Computed values

According to ωB97M-V/SMD//B3LYP-D4, the aqueous cleavage of the Si-O bond of SiF3-OSiH3 (a cluster model of SiO2) by HF (1 further explicit water, etchant at 1 mol/L, associative path) (remark: this method missed its lab check) has a Gibbs energy barrier at 25 °C (largest rise from the reactants or any minimum reached first) of 58.4 kJ/mol, a log10 of the Eyring rate per bond in s⁻¹ (25 °C, 1 mol/L of etchant) of 2.6 and a log10 of the second-order Eyring rate constant per bond in L mol⁻¹ s⁻¹ (25 °C, dilute limit) of 2.6.

At the LC-ωPBE-D3(BJ)/SMD//B3LYP-D4 level, Ge–O bond cleavage in GeH(SiH3)2-OH (a cluster model of SiGe) by H2O2 in aqueous solution with the reagent's O–O bond left intact (extra explicit H2O: 3, etchant: 1 mol/L, pathway: direct, no adduct) (remark: this method missed its lab check; the change with temperature is unreliable) shows a log10 of the Eyring rate per bond in s⁻¹ (80 °C, 1 mol/L of etchant) of -1.6.

At the LAK on r2SCAN geometries level, an O atom (bonded to 3 Ga at 1.88 to 1.93 Å) in amorphous Ga-Zn-O with Ga:Zn = 2:1 (quenched sample no. 5, free of defects) (remark: such values missed their lab check; a learned potential made the glass) shows a quadrupole coupling C_Q of ¹⁷O of 5.84 MHz.

At the PBEsol level, the band of the bend of OH bonded to Hf and Si (one mode per cell) at the reacting site after the step Si-O-H* + HfCl4 → Si-O-HfCl3* + HCl (earlier: SiCl4 binds at O-H and loses Cl as HCl, then H2O replaces the grafted group's Cl with OH, releasing HCl (three times)) on (101) surface of α-cristobalite SiO2 with 4.9 Q³ silanols/nm² (in-plane cell area of 1.6 nm²) (remark: not checked against measurements; the product may have lower forms) shows an infrared intensity (per cell, field normal to the surface) of 230 km/mol.

According to r2SCAN-D4/SMD//B3LYP-D4 with 12 explicit outer waters, [La(C2O4)(H2O)6]⁺(aq) = [La(C2O4)(OH)(H2O)5](aq) + H⁺(aq) (ligand, in any protonation state: oxalate) (remark: the same calculation in ωB97M-V/SMD missed its lab check; the method's mean absolute error on like measurements is 2.6 log units) has a pKa at 25 °C of 6.8.

According to PBEsol ΔSCF on HSE06 geometries, a Zn atom (bonded to 3 O at 1.81 to 1.94 Å; 2.4 Å from the defect's centre; 1.7 Å into the amorphous In3GaZn2O8 from the interface) at an O vacancy (charge +2; 0.1 Å into the amorphous HfO2 from the interface) in a stack of HfO2 on In3GaZn2O8 (both amorphous) (remark: atoms' shifts narrowly missed their lab check; one small model of the interface; includes a wider rearrangement of the stack; atoms move off their sites) has a core-level Zn 2p binding-energy shift (relative to the same atom without the defect) of 1.17 eV, an initial-state part of the Zn 2p shift (relative to the same atom without the defect) of 1.27 eV and a final-state (screening) part of the Zn 2p shift (relative to the same atom without the defect) of -0.10 eV.

According to r2SCAN+rVV10, the reaction C=C + HCl → C(Cl)-CH of one molecule with one C=C bond in amorphous carbon hydrogenated to 36 at.% H (model composition C96H54) (at one 1.34 Å bond picked for a low transition state, with the attacked C bonded to 3 C, and the double bond's other C to 1 H and 2 C at angles of 119° and 126° to the bond) (remark: this method missed its lab check on reaction energies; the glass is a bond-switching model) has a free energy of reaction (each gas at 1 bar, 25 °C) of 0.05 eV, a free energy of reaction (each gas at 1 bar, 400 °C) of 0.67 eV and a free energy of reaction (each gas at 1 bar, 900 °C) of 1.48 eV.

At the r2SCAN ΔSCF on r2SCAN+rVV10 geometries level, a Sn atom (bonded to 4 N, and to 2 O of the surface) of intact adsorbed Sn(NMe2)4 on bare monoclinic-phase ZrO2 (-111) substrate (adsorbate coverage of 0.75 per nm²) (remark: its lab check passed, but had no case like this; its calibration, in a metal, may not carry over) shows a core-level Sn 3d5/2 binding energy (from the vacuum level of the adsorbate-free surface, calibrated to one measured line) of 490.92 eV.

At the r2SCAN level, a Ga atom (bonded to 4 O; 2.66 Å from the defect) at interstitial H (charge -1; as a hydroxyl; nearest metals Ga at 2.3 Å, Zn at 2.4 Å, Ga at 2.6 Å, Ga at 2.7 Å and Zn at 2.8 Å) in amorphous Ga-Zn oxide (Ga:Zn = 1:2) (remark: not checked against measurements; a learned potential made the glass; it may ionize in a larger cell; metals trap two of the electrons, and in HSE06 such forms are almost never as stable as charge +1; without the cell's charged background, about 0.2 eV higher per unit of positive charge; with the core hole its sign may differ) shows an initial-state Ga 1s binding-energy shift (relative to its element's mean in the defect-free film) of 0.23 eV and an initial-state Ga 1s binding-energy shift (relative to the same atom without the defect) of 0.19 eV.

At the r2SCAN+rVV10 level, the reaction B-N-H* + AlMe3 → B-N-AlMe2* + CH4 (next cycle's ligand exchange; following N-H* + BCl3 → N-BCl2* + HCl and then N-BCl2* + NH3 → N-BCl(NH2)* + HCl and then N-BCl(NH2)* + NH3 → N-B(NH2)2* + HCl; the grafted B is bonded to one NH of the surface) on β-phase Si3N4(0001) at coverages of 6.0 NH2 nm⁻² and 6.0 NH nm⁻² (in-plane supercell area of 1.50 nm²) shows a length of the new Al-N bond in the product of 1.84 Å.

At the r2SCAN level, a Zn atom (bonded to 4 O; 2.39 Å from the defect) at two interstitial H from a split H2 (charge 0; as one H on metal and a hydroxyl; the metals nearest to either H are Zn at 1.6 Å, Zn at 2.4 Å, Zn at 2.5 Å, In at 2.6 Å and In at 2.7 Å) in amorphous In-Zn-O with In:Zn = 1:5 (remark: not checked against measurements; a learned potential made the glass; includes a lasting rearrangement of the glass; with the core hole its sign may differ) shows an initial-state Zn 1s binding-energy shift (relative to its element's mean in the defect-free film) of -0.07 eV and an initial-state Zn 1s binding-energy shift (relative to the same atom without the defect) of 0.45 eV.

At the LAK level, interstitial F in a heterostructure of amorphous SiO2 between TaN(001) electrodes carrying 4.0 extra O per square nanometre (1.7 Å from the terminating plane of the electrode at interface 1, density per area 8.0×10¹³ cm⁻²) (remark: one site in one model; only its sign was checked against measurements) shows a shift of the electron barrier (positive if the effective work function rises) of 0.27 eV.

According to HSE06 on r2SCAN geometries, a Zn atom (bonded to 4 O; 3.89 Å from the defect) (the lower in coupling of 2 such) at an O vacancy with one H 4.2 Å away (charge -1; as H on metal; the missing O was bonded to 1 In and 3 Zn; the metals nearest to the vacant site are Ga at 1.5 Å, In at 1.8 Å, Zn at 2.5 Å, Zn at 2.6 Å and Zn at 3.3 Å) in amorphous phase of In-Ga-Zn-O with 1:1:4 cation stoichiometry (remark: such values missed their lab check; a learned potential made the glass; metals trap two of the electrons, and in HSE06 such forms are almost never as stable as charge +1) has a quadrupole coupling C_Q of ⁶⁷Zn of -23.6 MHz.

At the r2SCAN level, an O atom (neighbours Zn at 1.84 Å (which has 4 O), In at 2.01 Å (5 O), In at 2.06 Å (5 O); 2.86 Å from the defect) at an O vacancy holding one H (charge +1; as H on metal; the missing O was bonded to 2 In, 1 Ga and 1 Zn; nearest metals Ga at 1.8 Å, Zn at 2.3 Å, In at 2.6 Å, In at 2.9 Å and In at 3.1 Å) in amorphous phase of In-Ga-Zn-O with 3:1:1 cation stoichiometry (remark: not checked against measurements; a learned potential made the glass; without the cell's charged background, about 0.2 eV higher per unit of positive charge; with the core hole its sign may differ) shows an initial-state O 1s binding-energy shift (relative to its element's mean in the defect-free film) of -0.19 eV and an initial-state O 1s binding-energy shift (relative to the same atom without the defect) of 0.40 eV.

At the rev-vdW-DF2 level, Mo(PhMe)2 adsorbed on Mo(110) precovered with 9.1 O per nm² (in-plane cell area 1.75 nm²) (remark: includes a transfer of charge that depends on the cell, and is probably overstated) shows a net Bader charge on the adsorbate of 0.68 e, a work function change on adsorption of -1.85 eV and a highest harmonic wavenumber of the adsorbate of 3131 cm-1.

At the RPBE at r2SCAN's lattice level, B on C's site in 4H-SiC in P63mc (4H polytype, charge 0, nearly C3v symmetry, atom: the defect's B, with 4 Si as neighbours) shows a single-atom (Einstein) wavenumber (stiffest axis, with all other atoms held, 96-site cell, one k-point) of 759 cm-1.

According to DD-PBE0, oxygen interstitial (O_i) in amorphous In-Zn oxide with In:Zn = 2:1 (remark: a learned potential made the glass; not checked against measurements; it may sooner change its charge at most sites; a lower hop is often missed) has a standard deviation over sites of the lowest single-hop barrier (charge -2, the spare oxide ion moves on) of 0.34 eV and a standard deviation over sites of the lowest single-hop barrier (charge 0, the O-O bond passes to another pair of O) of 0.30 eV.

According to optB88-vdW//rev-vdW-DF2, the reaction CH4* → CH3* + H* on Al/Co-terminated CoAl(110) precovered with 7.7 CH3 per nm² (0.91 nm² cell) (remark: the same calculation in rev-vdW-DF2 missed its lab check on clean surfaces' barriers; the barrier may be too high, as the path starts above the reactants' lowest state; the program warned about an electronic state) has an activation barrier from the adsorbed reactant of 1.47 eV, an energy of the transition state relative to the gas-phase reactant of 1.27 eV and an energy of the transition state less that on the clean surface, both relative to the gas of 0.71 eV.

At the RPBE level, Ge dangling bond with two Ge and one O back bonds near the Ge(001)/Al2O3 interface (0.9 Å into the Ge from interface 1, the upper (001) face of Ge against Al2O3, total charge 0, reaction: Ge-H → bare Ge + H in a nearby bond) (remark: one path at one site in one model; the bonds that change differ from those named; not checked against measurements) shows a forward barrier of 1.77 eV, a reverse barrier of 1.14 eV and a reaction energy (final less initial state) of 0.63 eV.

At the optB86b-vdW on r2SCAN geometries level, vacancy-mediated migration of La in purple plague in Fm-3m (substitutional on the Al site, paired with V_Al) (remark: the same calculation in r2SCAN missed its lab check; an upper bound) shows an activation energy of diffusion at a fixed vacancy concentration of -0.53 eV.

According to ωB97X-V, the encounter complex in the gas-phase silyl-transfer reaction between ReCl5 and SiH2Cl2 yielding Re(SiHCl2)Cl4 and HCl (multiplicity = 3) has a H-Cl distance (bond that the reaction forms) of 3.28 Å and a H-Cl Mayer bond order (bond that the reaction forms) of 0.00.

At the HSE06 ΔSCF on r2SCAN+rVV10 geometries level, a C atom (in C4H10N; bonded to 2 H, N and C; one of 2 alike) of the adsorbed product of the step SiH2(NEt2)2 → SiH2(NEt2)* + NEt2* on bare monoclinic-phase HfO2 (-111) substrate (adsorbate coverage of 0.76 per nm²) (remark: its lab check passed, but had no case like this; the product may have lower forms) shows a core-level C 1s binding energy (from the vacuum level of the adsorbate-free surface, calibrated to one measured line) of 289.84 eV.

At the LAK on r2SCAN geometries level, an O atom (bonded to 1 In, 1 Ga and 1 Zn; 2.75 Å from the defect) at an O vacancy holding one H (charge -1; as H on metal; the missing O was bonded to 1 In, 1 Ga and 2 Zn; nearest metals Zn at 1.9 Å, Zn at 2.0 Å, Ga at 2.2 Å, In at 2.2 Å and Ga at 3.4 Å) in amorphous In-Ga-Zn oxide (In:Ga:Zn = 1:4:1) (remark: such values missed their lab check; a learned potential made the glass; metals trap two of the electrons, and in HSE06 such forms are almost never as stable as charge +1; includes a lasting rearrangement of the glass) shows a quadrupole coupling C_Q of ¹⁷O of 4.11 MHz.

At the PBEsol on r2SCAN geometries level, Fe migration by the vacancy mechanism in NbAl3 in I4/mmm (on Al's site, paired with a vacancy of Al) (remark: not checked against measurements; activation energies built on it missed their lab check) shows a migration barrier (within the (001) plane) of 1.14 eV, a upper bound on the migration barrier (in all three dimensions) of 1.25 eV and a top of the highest hop in which the guest moves (above the lowest guest-vacancy pair) of 1.14 eV.

At the transition-state theory with Eckart tunneling on ωB97M-V//ωB97X-D3(BJ) level, the gas-phase protolysis TiCpCl3 + HBr → TiCpBrCl2 + HCl (remark: this method missed its lab check on rates) shows a log10 of the rate constant in cm³ molecule⁻¹ s⁻¹ (100 °C, high-pressure limit) of -23.1, a log10 of the rate constant in cm³ molecule⁻¹ s⁻¹ (200 °C, high-pressure limit) of -21.3, a log10 of the rate constant in cm³ molecule⁻¹ s⁻¹ (300 °C, high-pressure limit) of -20.0 and a log10 of the rate constant in cm³ molecule⁻¹ s⁻¹ (400 °C, high-pressure limit) of -19.1.

According to DD-RSH-CAM, an In-on-Zn substitution in ordered Mg0.25Zn0.75Se in P-43m (alloy with ordered site occupancies) has a distance from the In atom to its nearest neighbour, Se (charge +1) of 2.57 Å, a displacement of the In atom from the lattice site (charge +1) of 0.01 Å, a distance from the In atom to its nearest neighbour, Se (charge -1) of 2.81 Å and a displacement of the In atom from the lattice site (charge -1) of 0.84 Å.

At the harmonic transition-state theory on RPBE//rev-vdW-DF2 level, the step in which adsorbed CHCHCHCHCCHCH and adsorbed O react to give adsorbed CHCHCCHCHCHC and adsorbed OH on Rh(100) shows a log10 of the forward rate constant in s⁻¹ (200 °C, per site at unit coverages) of 4.6, a log10 of the forward rate constant in s⁻¹ (300 °C, per site at unit coverages) of 6.0, a log10 of the forward rate constant in s⁻¹ (400 °C, per site at unit coverages) of 7.0 and a log10 of the backward rate constant in s⁻¹ (300 °C, per site at unit coverages) of 3.3.

According to r2SCAN+rVV10, the reaction Pb (adatom) + Sb (top layer) → Pb (top layer) + Sb (adatom) (incorporation of an adatom) on clean Si(001)-2×1, with its top layer of Sb (2.36 nm² cell) has a mean length of the Pb atom's bonds to the host (as an adatom) of 3.24 Å.

According to TASK on r2SCAN+rVV10 geometries, 2H-MoS2:Si (P63/mmc, [Si] = 7.7×10²⁰ cm⁻³, 2.08% of S sites) (bulk layered host at its undoped r2SCAN+rVV10 lattice constants, regularly spaced neutral dopants, without spin-orbit effects) (remark: not checked against measurements; one dopant per cell can't show mixed charge states) has a number of free carriers per dopant in the host's bands of 0.00.

At the transition-state theory on HSE06-D3(BJ)//r2SCAN+rVV10 level, the ligand transfer O* + MoF6 → O-MoF5* + F*, which hands F to a top Ti atom (originally bonded to 5 O) on bare anatase TiO2 (101) slab (surface area of 1.55 nm² per cell) (remark: not checked against measurements; a barrierless path may exist; a lower path may exist) shows a log10 of the rate of crossing the barrier in s⁻¹ (from the gas at 1 Torr, per free site, 250 °C) of 4.1, a log10 of the rate of crossing the barrier in s⁻¹ (from the gas at 1 Torr, per free site, 350 °C) of 3.7, a log10 of the rate constant of crossing the barrier in s⁻¹ (from the adsorbed state, 150 °C) of 9.3, a log10 of the rate constant of crossing the barrier in s⁻¹ (from the adsorbed state, 250 °C) of 9.9 and a log10 of the rate constant of crossing the barrier in s⁻¹ (from the adsorbed state, 350 °C) of 10.2.

At the r2SCAN with a full core hole level, an O atom (neighbours Ga at 1.86 Å (which has 4 O), Ga at 1.91 Å (4 O), In at 2.10 Å (5 O); 1.48 Å from the defect) at an O vacancy (charge +2; the missing O was bonded to 1 In and 2 Ga; nearest metals Ga at 1.9 Å, In at 2.0 Å, Ga at 2.2 Å, In at 2.9 Å and Ga at 3.6 Å) in amorphous phase of In-Ga-Zn-O with 2:3:1 cation stoichiometry (broadened by 1 eV, energy scale aligned to the experimental peak of ZnO) (remark: such values missed their lab check; a learned potential made the glass; includes a lasting rearrangement of the glass) shows an onset of the O K-edge absorption (where the cross-section reaches 0.25 Mb) of 532.43 eV, a centroid of the O K-edge absorption (over 528 to 548 eV) of 538.66 eV, a peak energy of the O K-edge absorption (1st of 4 peaks) of 533.7 eV, a peak energy of the O K-edge absorption (2nd of 4 peaks) of 535.7 eV, a peak energy of the O K-edge absorption (3rd of 4 peaks) of 540.6 eV and a peak energy of the O K-edge absorption (4th of 4 peaks) of 546.1 eV.

At the PBEsol on r2SCAN geometries level, vacancy-mediated migration of In in titanium nitride in Fm-3m (substitutional on the N site, paired with V_N) (remark: not checked against measurements; an upper bound; activation energies built on it missed their lab check) shows a migration barrier (in all three dimensions) of 3.17 eV and a top of the highest hop in which the guest moves (above the lowest guest-vacancy pair) of 1.59 eV.